AlCl₂(H₂O)-PH₂ dissolved in water, before any attack on the bond shown by the dash by ωB97M-V/SMD//B3LYP-D4 -> WBI of the Al–P bond to the leaving group 0.88, partial charge on the central Al from IAO population analysis 1.02 e, partial charge on the leaving phosphorus from intrinsic atomic orbital analysis -0.32 e, HOMO energy -9.093 eV, LUMO level (possibly a diffuse orbital) 0.483 eV
hydroxyl-covered anatase TiO₂(001) with a terminal OH density of 4.7 × 10¹⁴ cm⁻², surface Ti atom (bonded to 5 O, and to O of the adsorbate; 1.4 Å below the adsorbate-free surface's top heavy atom) beside the adsorbed product of the step O-TiF3* + H2O → O-TiF2(OH)* + HF (earlier: TiF4 binds at O-H and loses F as HF), coverage 0.78 per nm² by HSE06 ΔSCF on r²SCAN+rVV10 geometries (remark: its lab check passed, but had no case like this; the real surface's full reconstruction is left out; the product may have lower forms; less sure for a transition metal in a compound) -> binding energy offset of the titanium 2p3/2 photoemission peak from the substrate's own peak -0.16 eV
bare α-Al2O3(1-102), ordered monolayer of the alcohol C4H10O (R-OH → RO* + H*, R = butyl, H* on a surface anion), 4.11 molecules per nm², 1 per cell by rev-vdW-DF2 (remark: this kind of calculation missed its lab check; such changes were mostly too negative) -> ΔWF upon coating (vacuum-level offset, band bending not included) -0.47 eV
oxygen at an interstitial site near the junction of monoclinic-phase HfO₂(001) and amorphous SiO₂, 0.3 Å into the monoclinic HfO2 from interface 2, bonded to 2 O at charge +2, bonded to 2 Hf + 1 Si at charge -2 by DFT-HSE06 (remark: one site in one model; the defect moves or rebonds away from this site; its depth differs with its charge; this method missed its lab check) -> effective electron correlation energy, U_eff, of the defect in charge state +1 1.35 eV, effective electron correlation energy, U_eff, of the defect in charge state 0 0.89 eV
Co (P6₃/mmc, No. 194), interstitial Co atom at a basal edge dislocation with b = 1/3⟨11-20⟩, Burgers vector 1/3⟨11-20⟩, line along ⟨1-100⟩, glide plane (0001), one defect per 8.7 Å of line by r²SCAN on RPBE geometries (remark: this method missed its lab check in other metals; this method wrongly puts fcc cobalt below hcp; may not be converged with the cell's size) -> defect–dislocation binding energy, positive for attraction 1.56 eV
gas-phase dissociation SiCl3(NHtBu) → SiCl2(NHtBu) + Cl by CCSD(T)//ωB97X-D3(BJ) (remark: not checked against measurements) -> bond dissociation energy at 0 K 4.77 eV
nitrogen replacing a dangling-bond germanium atom back-bonded to three germanium atoms close to the Ge(001)–SiO₂ interface, 1.0 Å into the Ge from interface 2 by DFT-r2SCAN (remark: one site in one model; shallow levels aren't counted) -> thermodynamically stable charge state across the entire band gap of Ge 0.00 e
hydroxylated (-111) surface of monoclinic ZrO₂ with 4.5 bridging OH groups per nm², Zr atom (in C3H9NOZr; bonded to N and O, and to 3 O of the surface) of the adsorbed product of the step (O)2Zr(NEtMe)2* + H2O → (O)2Zr(NEtMe)(OH)* + HNEtMe (earlier: Zr(NEtMe)4 binds at O-H and loses NEtMe as HNEtMe, then the grafted group loses NEtMe as HNEtMe to another O-H), coverage 0.75 per nm² by r²SCAN ΔSCF on r²SCAN+rVV10 geometries (remark: its lab check passed, but had no case like this; its calibration, in a metal, may not carry over; the product may have lower forms; less sure for a transition metal in a compound) -> Zr 3d5/2 core-level binding energy (CLBE, from the surface's pre-adsorption vacuum level, aligned to one measured peak) 185.40 eV
wurtzite GaN, B-for-Ga substitution paired with an interstitial Be atom, charge +1, spin 1/2, about Cs symmetry, nucleus: Ga with 4 N at 1.93 to 2.04 Å, 3.25 Å from the atom with the most spin, mean of 2 alike by DFT-HSE06 (remark: this charge is never the stable one; the isotropic part lacks core polarization) -> smallest-magnitude principal value of the ⁶⁹Ga hyperfine tensor 33.3 MHz, intermediate-magnitude principal value of the ⁶⁹Ga hyperfine tensor 33.7 MHz, gallium-69 hyperfine parameter along the principal axis of strongest coupling 39.1 MHz
amorphous In-Ga-Zn oxide (In:Ga:Zn = 2:3:1), O atom (bonded to 1 In and 2 Ga; 3.42 Å from the defect) at an O vacancy holding one H (charge +1; as H on metal; the missing O was bonded to 1 In, 2 Ga and 1 Zn; nearest metals Ga at 1.8 Å, Zn at 2.2 Å, In at 2.4 Å, Ga at 3.1 Å and Zn at 3.5 Å) by HSE06 on r²SCAN geometries (remark: such values missed their lab check; a learned potential made the glass; includes a lasting rearrangement of the glass) -> oxygen-17 quadrupolar coupling C_Q 5.54 MHz
SnO₂(110) (rutile, P4_2/mnm, clean surface), etch step PF3(g) → F (on 1 Sn) + PF2 (on 1 O and 1 Sn) (PF3 breaking its P-F bond), 1.29 nm² cell by r²SCAN+rVV10 (remark: sensitive to the slab's thickness) -> position of the slab's highest filled level prior to reaction, with the vacuum level set to zero -7.83 eV, E_LUMO − E_vac of the slab before reaction -6.43 eV, Δμ_z per cell (TS − initial surface, z pointing out of the surface) -0.04 e Å
bare C54-phase TiSi₂(001), F atom (bonded to C; one of 2 alike) of intact adsorbed CF3, coverage 0.64 per nm² by PBEsol ΔSCF on r²SCAN+rVV10 geometries (remark: its lab check passed, but had no case like this; the thin slab distorts; the surface is metastable, as it has a lower form) -> F 1s binding energy (referenced to the Fermi level, calibrated to one measured line) 687.97 eV
4H-CSi, Ga-for-Si substitution paired with a S-for-C substitution, 4H polytype, charge 0, spin 1/2, on the hexagonal site of C and the hexagonal site of Si, about C1 symmetry, nucleus: Si with 3 C at 1.84 Å and 1 S at 2.17 Å, 3.62 Å from the atom with the most spin by DFT-HSE06 (remark: may not be the lowest state of this charge; the cell is far too small for this state; sensitive to the k-mesh) -> N↑ − N↓ in the atom's Voronoi cell 0.074 electrons, atomic s spin population ρ_s (PAW sphere) 0.002 electrons, integrated p spin density inside the atomic PAW sphere 0.023 electrons, d-projected spin magnetization within the atom's PAW sphere 0.006 electrons
cubic AsB (F-43m, No. 216), Si-for-As substitution paired with an interstitial H atom, charge 0, Cs symmetry, local vibrational mode: the highest of 9, mainly a stretch of B-H by HSE06 at r²SCAN's lattice (remark: rough, as the stretch pulls hard on its neighbours) -> harmonic vibrational frequency (64-site supercell, single k-point) 2634 1/cm
Os_Pd point defect in a free-standing Cairo-pentagonal PdSe₂ monolayer by rev-vdW-DF2 (remark: such values missed their lab check) -> charge-state transition level (1+/0) referenced to the VBM -0.26 eV, donor ionization energy (1+/0) 1.65 eV, charge-state transition energy E(+1/0) on the absolute vacuum scale -5.86 eV, acceptor ionization energy (0/1−) 1.03 eV, charge-state transition level (0/1−) under the CBM 0.36 eV, charge-state transition energy E(0/-1) on the absolute vacuum scale -4.57 eV
AlN(0001) with 75% NH₂ and 25% NH₃ on the top-layer Al sites, O atom (in CO2; bonded to C; accepting an H bond from N) of reacted CO2 (turned into CH2NO2 (with NH2 from the slab, on Al)), coverage 1.00 per nm² by r²SCAN+rVV10 (remark: the slab has an unscreened polarization field; other products may be lower) -> O-C bond distance 1.23 angstrom, hydrogen-bond distance to the H of the donor N–H group 1.85 angstrom, z coordinate relative to the highest non-hydrogen atom of the slab without adsorbate 1.8 angstrom
Ba-doped polar orthorhombic HfO₂ (Pca2₁) with Ba on 6.25% of cation sites and charge-compensating vacancies on 3.12% of O sites, (001) film at -2% biaxial strain, one quasi-random Hf30Ba2O62 cell, single domain, axis 1 the long one and 3 along the polarization as counted from fluorite by r²SCAN+rVV10 (remark: not checked against measurements) -> stiffness matrix element C44 96 GPa, stiffness matrix element C55 95 GPa, stiffness matrix element C66 129 GPa
AlSc (Pm-3m, No. 221), Pd-for-Al substitution, rich limits set by the pure elements or spontaneous vacancies, ignoring other compounds by PBEsol on r²SCAN geometries (remark: not checked against measurements) -> dissolution energy of Pd from bulk Pd (Sc-rich) -1.51 eV, dissolution energy of Pd from bulk Pd (Al-rich) -0.58 eV
GaSb (F-43m) with Be on 1.56% of the Ga sites (2.7×10²⁰ cm⁻³), periodic array of neutral dopants, at the undoped r2SCAN+rVV10 lattice, no spin-orbit coupling by DFT-r2SCAN (remark: the same calculation in HSE06 missed its lab check) -> calculated band-gap change ΔE_g for jellium hole doping of the pure host to the same carrier concentration 0.000 eV, blue shift of the absorption edge of the undoped host at the same hole concentration in jellium 0.308 eV, optical effective mass for the same hole doping modelled by a uniform neutralising background instead of dopants 0.305 mₑ, unscreened plasma energy of the undoped host at the same hole concentration with a jellium background 1.12 eV
layered hexagonal (held flat) GaN with Sr on 8.33% of the cation sites and Si on 8.33% of the cation sites, stress-free, one quasi-random Ga40Sr4Si4N48 cell by DFT-PBEsol (remark: the same calculation in HSE06 missed its lab check) -> calculated energy band gap (counting any defect levels) 1.2 eV
RuSi (Pm-3m, No. 221), interstitial Nb (Nbᵢ) diffusion by DFT-r2SCAN (remark: not checked against measurements; a lower path may be missing) -> migration barrier within the (100) plane 2.44 eV, 3D migration barrier 2.48 eV, transition-state solution energy of Nb, highest saddle, vs. elemental bulk Nb 9.52 eV, activation energy for migration as a true interstitial, with no stop on a host atom's site 1.45 eV
amorphous In-Ga-Zn-O (In:Ga:Zn = 1:3:2), In atom (bonded to 5 O; 3.25 Å from the defect) at an O vacancy (charge +2; the missing O was bonded to 2 Ga and 1 Zn; nearest metals Ga at 2.0 Å, Zn at 2.2 Å, Ga at 2.2 Å, Ga at 2.9 Å and Ga at 2.9 Å) by DFT-r2SCAN (remark: such values missed their lab check, which had only other elements; a learned potential made the glass) -> ¹¹⁵In quadrupolar coupling constant C_Q -360 MHz, electric field gradient asymmetry parameter 0.37
free-OH-terminated a-SiO₂, reconstructed, then dosed with HF at 5.5 nm⁻², recoil ejection of H from the surface, kick along the outward normal to the H atom and not to its ligands, which has 1 H-F bond to the surface or its ligands and lies 2.42 Å below the highest atom, 1.45 nm² cell at 0 K by HSE06 on r²SCAN geometries (remark: not checked against measurements; a learned potential made the glass) -> unrelaxed removal energy of neutral H (all atoms fixed) 6.15 eV
nitrogen-modified NiSi(010) (initially bare, 0.9 adsorbed N/nm², Pnma indexing with b as the smallest lattice constant), removal of one surface atom as Ni(g), 1.13 nm² cell by r²SCAN+rVV10 (remark: not checked against measurements; a rebuilt layer, which a real surface needn't reach; an upper bound; the starting surface has a lower form) -> E_removal (easiest site found, any ligands from the surface) 6.21 eV
the aqueous oxidation of the Ge-H bond of Ge(GeH3)F2-H (a cluster model of germanium) by peracetic acid, 3 further explicit waters, etchant at 1 mol/L, multistep oxidation by LC-ωPBE-D3(BJ)/SMD//B3LYP-D4 (remark: this method missed its lab check) -> Gibbs free energy of the reactant complex relative to the separated reactants at 25 °C 26.6 kJ/mol, ΔG_IM relative to the sum of the isolated reactants (adduct intermediate, T = 25 °C) 43.1 kJ/mol, free energy of the second transition state (H–O bond forming, Ge–H and O–O bonds breaking, hydrogen transfer) with respect to the isolated reactants at 25 °C 147.0 kJ/mol, ΔG(separated reactants → product complex) at 25 °C -370.0 kJ/mol
W(110)/a-Al₂O₃/W(110) stack with 6.2 extra O atoms per nm², W atom (bonded to 2 O at 2.18 to 2.26 Å and 10 W at 2.65 to 3.21 Å; 3.6 Å from the defect's centre; in the electrode's outer plane) at F on O's site (1.8 Å into the amorphous Al2O3 from the electrode's outer plane) in a stack by PBEsol ΔSCF on r²SCAN geometries (remark: atoms' shifts narrowly missed their lab check; one small model of the interface; the stack has a lower, rebuilt form; includes a wider rearrangement of the stack; atoms move off their sites) -> W 4f7/2 BE (vs. E_F, calibrated to one measured line) 31.30 eV, W 4f core-level shift relative to the mean binding energy inside the defect-free electrode 0.14 eV, initial-state contribution to the W 4f core-level shift relative to the mean line position inside the electrode without the defect 0.27 eV, final-state contribution to the W 4f core-level shift relative to the mean line inside the electrode without the defect -0.13 eV
adsorbed (CH₃)₂NNH₂ on Rh(111) with preadsorbed CH₂CHCH₂ at 3.0 per nm², 1.01 nm² cell by rev-vdW-DF2 -> Bader charge on the adsorbate (net) 0.21 e, change in work function due to adsorption -0.82 eV, highest harmonic vibrational frequency of the adsorbate 3348 1/cm
Ti on Ga's site near the interface of amorphous Al2O3 on amorphous InGaZnO4, 0.5 Å into the amorphous InGaZnO4 from interface 2, at a site bonded to 5 O by DFT-HSE06 (remark: one site in one model) -> total spin magnetisation in charge state 0 1 μ_B, d(Ti–O), shortest bond of the Ti atom, q = 0 1.880 angstrom, Q(Ti) from IAO analysis, charge state 0 1.40 e, largest Hirshfeld-projected spin on any one atom, an Ti atom, charge state 0 0.86 μ_B
A-type La₂O₃, Sr-for-La substitution paired with a missing O atom, in its lowest form at each charge by DD-r²SCAN (remark: the supercell may bias an open shell's anisotropy; not checked against measurements) -> rate of change of formation energy with (001) in-plane biaxial tensile strain at charge 0 -93 meV/%, dE_f/dε for uniaxial stress ∥ [100] (ε > 0 in tension, q = 0, min. over orientations) -27 meV/%, strain derivative of the defect formation energy for uniaxial stress along [100] (tensile strain positive), charge state 0, maximum over defect orientations -13 meV/%
reaction NiCp(NO)(g) + 2 SiH3N(CH3)2(g) → NiSi2(s) + 2 CH3NCH2(g) + 3/2 C2H2(g) + HCN(g) + CO(g) + 9/2 H2(g) by RPBE//rev-vdW-DF2 (remark: this method missed its lab check, putting depositions too far uphill) -> reaction energy (electronic) 4.55 eV, ΔG at 200 °C with each gas at 1 bar -0.84 eV, ΔG at 300 °C with each gas at 1 bar -1.79 eV, ΔG at 400 °C with each gas at 1 bar -2.75 eV
MgSe₈Zn₇ (F-43m, No. 216), Mn-for-Zn substitution, an ordered alloy, on the 4b site with 4 Se neighbours at a mean 2.47 Å by DFT-HSE06 (remark: this method missed its lab check) -> sole stable charge state 0.00 e
P at an Mo site in a-Mo₂C, mean over sites by PBEsol on r²SCAN geometries (remark: not checked against measurements; a learned potential made the glass; some hops end in hardly any well; some hops differ from the host atom's; sites were chosen for an easy hop of the host's atom) -> relative activation energy for vacancy hopping vs Mo (barrier difference less binding) 0.71 eV